At the r2SCAN ΔSCF level, a Zn atom (neighbours O at 1.94, 2.01 and 2.05 Å; H at 1.64 Å; nearest metal In at 3.10 Å; 1.64 Å from the defect) at an O vacancy with one H 4.0 Å away (charge -1; as H on metal; the missing O was bonded to 2 In and 2 Zn; the metals nearest to the vacant site are Ga at 1.6 Å, In at 1.6 Å, Zn at 2.1 Å, Ga at 3.2 Å and Zn at 3.4 Å) in a-In–Ga–Zn–O with cation ratio In:Ga:Zn = 3:1:1 (remark: not checked against measurements; a learned potential made the glass; it may ionize in a larger cell; metals trap two of the electrons, and in HSE06 such forms are almost never as stable as charge +1; without the cell's charged background, about 0.2 eV higher per unit of positive charge) shows a XPS chemical shift ΔEb of the Zn 2p level relative to its mean in the defect-free film of -0.19 eV. At the HSE06 ΔSCF level, a Zn atom (bonded to 4 O at 1.86 to 2.18 Å; 2.7 Å from the defect's centre; 2.6 Å into the amorphous InGaZn4O7 from the interface) at an O vacancy (charge +2; 2.7 Å into the amorphous InGaZn4O7 from the interface) in a stack of amorphous HfO2 on amorphous InGaZn4O7 (remark: atoms' shifts narrowly missed their lab check; one small model of the interface; includes a wider rearrangement of the stack) shows a Zn 2p binding energy shift relative to the average inside the defect-free amorphous InGaZn4O7 of 0.41 eV. According to r2SCAN ΔSCF, a Zn atom (neighbours O at 1.92, 1.93, 1.93 and 2.25 Å; nearest metal In at 3.23 Å; 2.86 Å from the defect) at interstitial H (charge +1; as a hydroxyl; nearest metals In at 2.5 Å, In at 2.6 Å, Zn at 2.7 Å, In at 2.8 Å and Zn at 2.9 Å) in indium zinc oxide (amorphous, 2 In per 1 Zn) (remark: not checked against measurements; a learned potential made the glass; without the cell's charged background, about 0.2 eV higher per unit of positive charge) has a XPS chemical shift ΔEb of the Zn 2p level relative to its mean in the defect-free film of 0.12 eV. At the r2SCAN ΔSCF level, a Zn atom (neighbours O at 1.95, 1.95, 1.98 and 2.17 Å; nearest metal Zn at 2.86 Å; 2.96 Å from the defect) at interstitial H (charge +1; as a hydroxyl; nearest metals Zn at 2.4 Å, Zn at 2.5 Å, Zn at 2.5 Å, Zn at 2.6 Å and In at 2.7 Å) in indium zinc oxide (amorphous, 1 In per 5 Zn) (remark: not checked against measurements; a learned potential made the glass; without the cell's charged background, about 0.2 eV higher per unit of positive charge) shows a XPS chemical shift ΔEb of the Zn 2p level relative to its mean in the defect-free film of -0.09 eV. According to LAK ΔSCF on r2SCAN geometries, a Zn atom (neighbours O at 1.95, 2.00 and 2.00 Å; H at 1.73 Å; nearest metal Ga at 2.93 Å; 1.73 Å from the defect) at an O vacancy holding one H (charge +1; as H on metal; the missing O was bonded to 1 Ga and 3 Zn; nearest metals Zn at 1.7 Å, Zn at 2.0 Å, Ga at 2.1 Å, Zn at 2.9 Å and Ga at 3.4 Å) in gallium zinc oxide (amorphous, 1 Ga per 1 Zn) (remark: not checked against measurements; a learned potential made the glass; without the cell's charged background, about 0.2 eV higher per unit of positive charge) has a XPS chemical shift ΔEb of the Zn 2p level relative to its mean in the defect-free film of 0.36 eV. At the r2SCAN ΔSCF level, a Zn atom (neighbours O at 1.89, 1.91 and 2.06 Å; H at 1.66 Å; nearest metal In at 2.88 Å; 1.66 Å from the defect) at an O vacancy with one H 3.4 Å away (charge -1; as H on metal; the missing O was bonded to 3 In and 1 Zn; the metals nearest to the vacant site are Ga at 1.6 Å, In at 1.7 Å, In at 2.4 Å, Zn at 3.0 Å and In at 3.6 Å) in amorphous In-Ga-Zn oxide (In:Ga:Zn = 2:1:1) (remark: not checked against measurements; a learned potential made the glass; metals trap two of the electrons, and in HSE06 such forms are almost never as stable as charge +1; without the cell's charged background, about 0.2 eV higher per unit of positive charge) shows a XPS chemical shift ΔEb of the Zn 2p level relative to its mean in the defect-free film of 0.09 eV. At the HSE06 ΔSCF on r2SCAN geometries level, a Zn atom (neighbours O at 1.91, 1.98 and 2.06 Å; H at 1.65 Å; nearest metal Zn at 2.69 Å; 1.65 Å from the defect) at an O vacancy holding one H (charge +1; as H on metal; the missing O was bonded to 1 In and 3 Zn; nearest metals Zn at 2.0 Å, Zn at 2.1 Å, In at 2.4 Å, Zn at 2.8 Å and Zn at 3.4 Å) in amorphous In-Zn oxide (In:Zn = 1:3) (remark: not checked against measurements; a learned potential made the glass; without the cell's charged background, about 0.2 eV higher per unit of positive charge) shows a XPS chemical shift ΔEb of the Zn 2p level relative to its mean in the defect-free film of 0.52 eV. At the r2SCAN ΔSCF level, a Zn atom (neighbours O at 1.93, 1.95, 2.00 and 2.02 Å; nearest metal Ga at 3.14 Å) in amorphous In-Ga-Zn oxide (In:Ga:Zn = 3:2:1) (defect-free, quenched sample 7) (remark: not checked against measurements; a learned potential made the glass) shows a XPS chemical shift ΔEb of the Zn 2p level relative to its mean in the defect-free film of 0.32 eV. According to HSE06 ΔSCF on r2SCAN geometries, a Zn atom (neighbours O at 1.87, 1.94, 2.05 and 2.14 Å; nearest metal Zn at 2.78 Å; 2.74 Å from the defect) at an O vacancy (charge +2; the missing O was bonded to 2 In and 2 Zn; nearest metals In at 2.3 Å, In at 2.5 Å, Zn at 2.5 Å, Zn at 2.7 Å and Zn at 2.8 Å) in a-In–Ga–Zn–O with cation ratio In:Ga:Zn = 5:1:3 (remark: not checked against measurements; a learned potential made the glass; includes a lasting rearrangement of the glass; without the cell's charged background, about 0.2 eV higher per unit of positive charge) has a XPS chemical shift ΔEb of the Zn 2p level relative to its mean in the defect-free film of 0.51 eV. At the LAK ΔSCF on r2SCAN geometries level, a Zn atom (neighbours O at 1.92, 1.97, 1.97 and 2.12 Å; nearest metal Ga at 2.79 Å) in amorphous Ga-Zn oxide (Ga:Zn = 1:2) (defect-free, quenched sample 6) (remark: not checked against measurements; a learned potential made the glass) shows a XPS chemical shift ΔEb of the Zn 2p level relative to its mean in the defect-free film of -0.09 eV. At the r2SCAN ΔSCF level, a metal with a share of the trapped electrons at interstitial H (charge -1; with two electrons trapped on metals) in a-In–Ga–Zn–O with cation ratio In:Ga:Zn = 1:1:2 (remark: not checked against measurements; a learned potential made the glass; without the cell's charged background, about 0.2 eV higher per unit of positive charge; some sites may ionize in a larger cell; most sites include a lasting rearrangement of the glass; most sites are probably less stable than at charge +1) shows an average Zn 2p binding energy shift for 11 sites occupied by Zn, with respect to the Zn average in the defect-free film of 0.01 eV, a Zn 2p XPS binding-energy shift from the element's average in the defect-free film (lowest of 11 sites occupied by Zn) of -0.46 eV and a Zn 2p core-level binding energy shift relative to the Zn average in the defect-free film (maximum over 11 sites where the atom is Zn) of 0.40 eV. At the r2SCAN ΔSCF on HSE06 geometries level, a Zn atom (bonded to 1 H at 1.79 Å and 3 O at 1.90 to 2.04 Å; bonded to the added H; 1.7 Å into the amorphous InGaZnO4 from the interface) at an O vacancy with added 2 H (charge +2; 1.7 Å into the amorphous InGaZnO4 from the interface) in a stack of Al2O3 on InGaZnO4 (both amorphous) (remark: atoms' shifts narrowly missed their lab check; one small model of the interface) shows a Zn 2p binding energy shift relative to the average inside the defect-free amorphous InGaZnO4 of 1.17 eV.